* hexagonal gallium nitride, copper-for-gallium substitution, charge -2, atom: Ga with 4 N at 1.88 to 1.98 Å, 3.2 Å from the defect: HSE06 ΔSCF on r2SCAN geometries (remark: such values missed their lab check, which had only other elements) core-level Ga 2p binding-energy shift (relative to the perfect crystal) -1.00 eV
* amorphous ternary oxide containing indium and gallium in a mole ratio of 2 to 1, O atom (bonded to 3 In and 1 Ga; 2.77 Å from the defect) at interstitial H (charge -1; as H on metal; nearest metals In at 1.7 Å, In at 2.7 Å, In at 2.9 Å, In at 3.3 Å and In at 3.4 Å): HSE06 on r2SCAN geometries (remark: such values missed their lab check; a learned potential made the glass; usually not the lowest form at this charge; includes a lasting rearrangement of the glass) quadrupole coupling C_Q of ¹⁷O 2.56 MHz
* H/c-TaN(100) (cubic phase) with 2.6 H atoms nm⁻² adsorbed on the originally clean surface, cell area 0.77 nm²: r2SCAN+rVV10 (remark: from a provisional projection; r2SCAN+rVV10's magnetism here may be an artefact; the starting surface has a lower form) mean ICOHP of the intact back bonds to N before the modification (surface Ta bonded to 1 H of the added atoms) -4.08 eV, mean ICOHP of the intact back bonds to N after the modification (surface Ta bonded to 1 H of the added atoms) -3.58 eV
* Pb(C10H12N2O8)²⁻ (aq), roughly trigonal prismatic, singlet, ligand bound by 2 amine N and 4 carboxyl O; ligand, in any protonation state: ethylenediaminetetraacetate: B3LYP-D4/C-PCM with no outer waters shortest bond length from Pb to the ligand's carboxyl O 2.555 Å, longest bond length from Pb to the ligand's carboxyl O 2.668 Å, bond length from Pb to the ligand's amine N 2.612 Å
* InN(0001) surface with hydrogen adatoms, reaction SiH2Cl2(g) + H* → SiH2Cl* + HCl(g) (exchange with a surface group; the molecule's Cl atom bonds to the surface group's H atom, and the rest of the molecule stays on the surface) at a surface In atom, fractional H surface coverage 0.75, slab supercell with 1.30 nm² surface area per side: r2SCAN+rVV10 (remark: not checked against measurements) adsorption energy before reaction (negative if bound) -0.66 eV
* wurtzite aluminum nitride (P6_3mc), oxygen–germanium complex (O_{N}–Ge_{Al}), charge -1, spin 1/2, about C1 symmetry, nucleus: Ge with 2 N at 1.98 to 2.02 Å, part of the defect and with the most spin: DD-PBE0 on HSE06 geometries (remark: this charge is never the stable one; the isotropic part lacks core polarization) isotropic ⁷³Ge hyperfine coupling a 10.8 MHz, axial ⁷³Ge hyperfine coupling b (A∥ = a + 2b) -19.6 MHz
* ZnInGaO4 (R3m), Ca on In's site, ordered model, charge -1, no free-carrier scattering, 1e20 defects/cm³: r2SCAN + T-matrix and Boltzmann transport (remark: this method missed its lab check on dopants that give free carriers; the defect's scattering is probably a little low; the real, disordered material conducts heat much less well) mean phonon-defect scattering rate from the force-constant change alone (1.5 THz) 0.36 ns⁻¹
* hydroxylated (0001) surface of α-Al2O3 with a bridging OH density of 15.3 nm⁻², reaction O-WCl4* + H2O → O-WCl3(OH)* + HCl (co-reactant's ligand exchange; following O-H* + WCl5 → O-WCl4* + HCl; the grafted W is bonded to one O of the surface), surface supercell of 1.37 nm²: HSE06-D3(BJ)//r2SCAN+rVV10 (remark: r2SCAN+rVV10 missed its lab check on barriers) activation barrier (from the adsorbed state) 0.87 eV, transition-state energy (relative to the separated reactants) 0.28 eV, reverse barrier (from the adsorbed products) 0.53 eV, overall barrier (largest rise from any state to a later one, desorption included) 0.91 eV
* 6L MoS2 stacked AbA CaC AbA CaC AbA BcB, anion positions in capital letters, lowest atomic plane first: r2SCAN+rVV10 (remark: not checked against measurements) valence band maximum relative to the vacuum above (at Γ) -5.578 eV, share of the valence band maximum on layer 1 from the bottom 2 %, share of the valence band maximum on layer 2 from the bottom 13 %, share of the valence band maximum on layer 3 from the bottom 27 %, share of the valence band maximum on layer 4 from the bottom 28 %, share of the valence band maximum on layer 5 from the bottom 23 %
* clean β-Ga2O3 (010) surface, ordered monolayer of the amine C12H27N (R-NH2 → RNH2*, R = dodecyl), 2.91 molecules per square nanometre, with 2 in the computational cell: r2SCAN+rVV10 on rev-vdW-DF2 geometries (remark: not checked against measurements; the uncoated surface has a lower, rebuilt form; includes a rearrangement of the surface) reaction energy per molecule (from the uncoated surface and the gas, negative if favourable) -2.73 eV
* the reaction Ru(C6H6)(tmm)* → Ru(CH2C(CH)CH2)(C6H6)* + H* on Ru(0001) precovered with 7.5 NH per nm², 1.59 nm² cell, tmm: trimethylenemethane: rev-vdW-DF2 (remark: this method missed its lab check on clean surfaces' barriers; the layer has a lower arrangement that the search missed) activation barrier from the adsorbed reactant 0.74 eV, energy of the transition state less that on the clean surface, both relative to the gas 0.97 eV
* ordered Hf0.5Zr0.5O2 (Pc), nitrogen–magnesium complex (N_{O}–Mg_{Hf}), polar orthorhombic phase, Hf and Zr in alternate (001) planes, charge +2, spin 1/2, on the O site with 2 Hf and 1 Zr at a mean 2.11 Å, about C1 symmetry, nucleus: Zr with 7 O at 2.09 to 2.29 Å, 3.02 Å from the atom with the most spin: HSE06 (remark: the isotropic part is numerically unsure by about 3 MHz; the isotropic part lacks core polarization) principal ⁹¹Zr hyperfine value (smallest in size) -17.9 MHz, principal ⁹¹Zr hyperfine value (middle in size) -18.1 MHz, principal ⁹¹Zr hyperfine value (largest in size) -27.9 MHz
* reaction SiH2Cl2* → SiH2Cl* + Cl* on Ni-terminated δ-Ni2Si(100) (b < a < c) with 22.9 Ni per nm² preadsorbed, A = 1.05 nm²: RPBE//rev-vdW-DF2 (remark: an adsorbed state may be short-lived; it may split as it lands; the path may rise further; only an estimate, as no saddle converged; further bonds break past the saddle) activation barrier from the adsorbed reactant 0.08 eV
* (101) face of alpha-cristobalite SiO2 carrying 4.9 hydroxyls per square nanometre as single silanols, In atom (in CH5InN; bonded to N and C, and to 2 O of the surface) of the adsorbed product of the step O-InMe2* + NH3 → O-InMe(NH2)* + CH4 (earlier: InMe3 binds at O-H and loses Me as CH4), areal coverage of 0.61 per square nanometer: r2SCAN ΔSCF on r2SCAN+rVV10 geometries (remark: not checked against measurements; the product may have lower forms) core-level In 3d5/2 binding-energy shift (relative to In bonded to 3 C in gaseous InMe3) 0.66 eV, initial-state part of the In 3d5/2 shift (relative to In bonded to 3 C in gaseous InMe3) 1.22 eV, final-state (screening) part of the In 3d5/2 shift (relative to In bonded to 3 C in gaseous InMe3) -0.56 eV
* an O vacancy near the interface of SiO2 on the polar faces of 4H-SiC, 3.1 Å into the amorphous SiO2 from interface 1, the Si face, (0001), of 4H-SiC against SiO2: r²SCAN (remark: one site in one model; a metastable level in HSE06; the same calculation in HSE06 missed its lab check) transition level above valence band of 4H-SiC (+2/+1) 0.63 eV
* H-terminated Si(100)-(2×1) (one H per dimer atom) after addition of 3.4 HF per nm², recoil ejection of F from the surface, 1.18 nm² slab at 0 K, outermost F launched along the outward normal, 1 bond to substrate Si: r2SCAN molecular dynamics (remark: not checked against measurements; may be off, as the trajectory didn't conserve energy well) outward kinetic energy left to the F3Si once it has escaped (estimated after a recoil of 5.929 eV) 0.03 eV
* amorphous In-Ga-Zn oxide (In:Ga:Zn = 1:4:1), O atom (bonded to 1 In and 2 Ga; 2.43 Å from the defect) at an O vacancy (charge +2; the missing O was bonded to 3 Ga; nearest metals Ga at 1.6 Å, Ga at 2.3 Å, Ga at 3.0 Å, Ga at 3.2 Å and Ga at 3.3 Å): HSE06 on r2SCAN geometries (remark: such values missed their lab check; a learned potential made the glass; includes a lasting rearrangement of the glass; the sign means little, as η is near 1) quadrupole coupling C_Q of ¹⁷O -6.20 MHz
* amorphous Ga-Zn oxide (Ga:Zn = 2:1), Zn atom (neighbours O at 1.95, 1.99 and 2.01 Å; H at 1.76 Å; nearest metal Ga at 3.00 Å; 1.76 Å from the defect) at an O vacancy holding one H (charge 0; as H on metal; the missing O was bonded to 2 Ga and 1 Zn; nearest metals Ga at 1.8 Å, Zn at 2.0 Å, Ga at 2.4 Å, Ga at 2.6 Å and Zn at 3.2 Å): HSE06 on r2SCAN geometries (remark: a learned potential made the glass; it may ionize in a larger cell; this form is never the stable one in HSE06) net s spin on the atom (in its PAW sphere) 0.015 electrons, net p spin on the atom (in its PAW sphere) 0.018 electrons, net d spin on the atom (in its PAW sphere) 0.005 electrons
* amorphous ternary oxide containing indium and zinc in a mole ratio of 1 to 2, In atom (bonded to 5 O; to 4 O without the defect; 2.99 Å from the defect) at an O vacancy with one H 3.9 Å away (charge -1; as H on metal; the missing O was bonded to 1 In and 3 Zn; the metals nearest to the vacant site are In at 1.7 Å, Zn at 1.8 Å, In at 2.4 Å, In at 2.5 Å and Zn at 3.2 Å): r²SCAN (remark: not checked against measurements; a learned potential made the glass; it may ionize in a larger cell; metals trap two of the electrons, and in HSE06 such forms are almost never as stable as charge +1; includes a lasting rearrangement of the glass; without the cell's charged background, about 0.2 eV higher per unit of positive charge; with the core hole its sign may differ) initial-state In 1s binding-energy shift (relative to its element's mean in the defect-free film) -0.23 eV, initial-state In 1s binding-energy shift (relative to the same atom without the defect) -0.38 eV
* orthorhombic titanium monosilicide (TiSi) (Pnma), beryllium diffusion by exchange with a vacancy, Si-site substitution plus Si vacancy, b < c < a cell convention: PBEsol on r2SCAN geometries (remark: the same calculation in r2SCAN missed its lab check) activation energy of diffusion at a fixed vacancy concentration 2.79 eV
* non-crystalline HfO2 carrying 6.7 fluorine atoms per nm² of surface, Si atom (bonded to 3 C and Cl) of intact adsorbed SiMe3Cl, areal coverage of 0.84 per square nanometer: HSE06 ΔSCF on r2SCAN+rVV10 geometries (remark: its lab check passed, but had no case like this; one small patch, and a learned potential made the glass; the surface is metastable, as it has a lower form) core-level Si 2p3/2 binding energy (from the vacuum level of the adsorbate-free surface, calibrated to one measured line) 107.29 eV
* gas-phase proton-transfer reaction Hf(CH3O)3(OH) + H2O → Hf(CH3O)2(OH)2 + CH3OH: transition-state theory with Eckart tunneling on ωB97M-V//ωB97X-D3(BJ) (remark: this method missed its lab check on rates; overstated, as the saddle lies below the reactants) log10 of the rate constant in cm³ molecule⁻¹ s⁻¹ (100 °C, high-pressure limit) -12.6, log10 of the rate constant in cm³ molecule⁻¹ s⁻¹ (200 °C, high-pressure limit) -12.8, log10 of the rate constant in cm³ molecule⁻¹ s⁻¹ (300 °C, high-pressure limit) -12.9, log10 of the rate constant in cm³ molecule⁻¹ s⁻¹ (400 °C, high-pressure limit) -12.9
* bare TiN(100), reaction N2H4 → NHNH2* + H* (dissociative adsorption), 1.16 nm² cell: transition-state theory on RPBE//r2SCAN+rVV10 (remark: r2SCAN+rVV10 missed its lab check on barriers; its electronic state is in doubt) log10 of the rate of crossing the barrier in s⁻¹ (from the gas at 1 Torr, per free site, 300 °C) -3.1, log10 of the rate of crossing the barrier in s⁻¹ (from the gas at 1 Torr, per free site, 400 °C) -2.4, log10 of the rate constant of crossing the barrier in s⁻¹ (from the adsorbed state, 100 °C) 4.1, log10 of the rate constant of crossing the barrier in s⁻¹ (from the adsorbed state, 200 °C) 5.9, log10 of the rate constant of crossing the barrier in s⁻¹ (from the adsorbed state, 300 °C) 7.0, log10 of the rate constant of crossing the barrier in s⁻¹ (from the adsorbed state, 400 °C) 7.8
* Si–Si bond cleavage by water in the Si cluster model SiH(SiH3)2-SiH3 in the aqueous phase, no extra explicit H2O, [etchant] = 1 M, direct route, no adduct: r2SCAN-D4/SMD//B3LYP-D4 (remark: this method missed its lab check) Gibbs energy barrier at 25 °C (largest rise from the reactants or any minimum reached first) 179.9 kJ/mol, log10 of the Eyring rate per bond in s⁻¹ (25 °C, in pure water) -18.7